Simulation summary

Within PBEsol, Zn2SiTe4 (space group I-42m, no. 121) is found to have a ρ of 5.410 g/cm3, an average nearest-neighbor distance of 2.562 Å, a lattice constant a of 6.053 Å, a cell parameter along the c axis of 11.21 Å and a mean Zn-site bond distance (CN = 4) of 2.633 Å.
Within r2SCAN, Mn5B2 (space group C2/c) (remark: doubtful) is found to have a ρ of 6.585 g/cm3, an average nearest-neighbor distance of 2.120 Å, a lattice constant a of 11.63 Å, a lattice parameter b of 4.774 Å, a cell parameter along the c axis of 5.433 Å and a ∠(a, c) of the conventional cell of 97.80 degrees.
CaNiSn (space group P4/nmm, no. 129) was studied in PBEsol, where its ρ equals 5.513 g/cm3, its average nearest-neighbor distance equals 2.723 Å, its lattice constant a equals 4.405 Å, its cell parameter along the c axis equals 6.750 Å and its mean Ni-site bond distance (CN = 4) equals 2.561 Å.
Mn2IrCo2CuAl2 (space group Fmm2, no. 42) was studied in PBEsol, where its ρ equals 9.189 g/cm3, its average nearest-neighbor distance equals 2.471 Å, its lattice constant a equals 8.194 Å, its lattice parameter b equals 8.205 Å and its cell parameter along the c axis equals 11.56 Å.
Within r2SCAN, MoWCoAl6 (space group P2, no. 3) is found to have a ρ of 6.394 g/cm3, an average nearest-neighbor distance of 2.553 Å, a lattice constant a of 4.758 Å, a lattice parameter b of 6.616 Å, a cell parameter along the c axis of 4.764 Å and a ∠(a, c) of the conventional cell of 119.9 degrees.
Within PBEsol, V3IrNi3Si5 (space group R3m, no. 160) is found to have a ρ of 6.630 g/cm3, an average nearest-neighbor distance of 2.328 Å, a lattice constant a of 3.811 Å, a cell parameter along the c axis of 39.52 Å and a mean Ir-site bond distance (CN = 8) of 2.458 Å.
MoMnTe4 (space group P-3m1, no. 164) was studied in r²SCAN+rVV10, where its ρ equals 6.915 g/cm3, its average nearest-neighbor distance equals 2.720 Å, its lattice constant a equals 3.656 Å, its cell parameter along the c axis equals 13.72 Å and its mean Mo-site bond distance (CN = 6) equals 2.755 Å.
Zn2Hg2Se3S (space group Pm, no. 6) was studied in HSE06, where its ρ equals 6.580 g/cm3, its average nearest-neighbor distance equals 2.462 Å, its lattice constant a equals 5.878 Å, its lattice parameter b equals 4.143 Å, its cell parameter along the c axis equals 8.299 Å and its ∠(a, c) of the conventional cell equals 90.08 degrees.
Pd4NiAgIn6 (space group I4/mmm, no. 139) was studied in r2SCAN, where its ρ equals 10.16 g/cm3, its average nearest-neighbor distance equals 2.812 Å, its lattice constant a equals 4.650 Å, its cell parameter along the c axis equals 19.36 Å and its mean Ag-site bond distance (CN = 8) equals 2.832 Å.
GdCoAl4 (space group Cmcm, no. 63) was studied in PBEsol, where its ρ equals 5.309 g/cm3, its average nearest-neighbor distance equals 2.527 Å, its lattice constant a equals 4.036 Å, its lattice parameter b equals 15.47 Å, its cell parameter along the c axis equals 6.493 Å and its mean Gd-site bond distance (CN = 15) equals 3.146 Å.
Sn2S (space group P6_3/mmc, no. 194) was studied in r2SCAN, where its ρ equals 6.105 g/cm3, its average nearest-neighbor distance equals 2.829 Å, its lattice constant a equals 3.549 Å, its cell parameter along the c axis equals 13.44 Å and its mean Sn-site bond distance (CN = 3) equals 2.829 Å.
Within r2SCAN, CaFeF5 (space group Immm, no. 71) is found to have a ρ of 3.057 g/cm3, an average nearest-neighbor distance of 1.959 Å, a lattice constant a of 3.863 Å, a lattice parameter b of 6.557 Å, a cell parameter along the c axis of 8.190 Å and a mean Fe-site bond distance (CN = 6) of 1.924 Å. When CaFeF5 (P21/c) is measured, the density is 3.22 g/cm³.
CoRh3Sb4S4 (space group R3, no. 146) was studied in HSE06, where its ρ equals 7.670 g/cm3, its average nearest-neighbor distance equals 2.417 Å, its lattice constant a equals 8.440 Å, its cell parameter along the c axis equals 10.35 Å and its mean Sb-site bond distance (CN = 4) equals 2.539 Å.
Ba2SrZr2SnO9 (space group P-3m1, no. 164) was studied in HSE06, where its ρ equals 6.256 g/cm3, its average nearest-neighbor distance equals 2.239 Å, its lattice constant a equals 5.867 Å, its cell parameter along the c axis equals 7.188 Å and its mean Sn-site bond distance (CN = 6) equals 2.060 Å.
VTi2NbO8 (space group Cmm2, no. 35) was studied in r2SCAN, where its ρ equals 4.743 g/cm3, its average nearest-neighbor distance equals 1.949 Å, its lattice constant a equals 6.525 Å, its lattice parameter b equals 6.565 Å, its cell parameter along the c axis equals 6.008 Å and its mean Ti-site bond distance (CN = 6) equals 1.970 Å.
Within PBEsol, Cd2La3YO8 (space group Amm2, no. 38) is found to have a ρ of 6.644 g/cm3, an average nearest-neighbor distance of 2.110 Å, a lattice constant a of 5.891 Å, a lattice parameter b of 5.891 Å, a cell parameter along the c axis of 12.37 Å and a mean Cd-site bond distance (CN = 6) of 2.208 Å.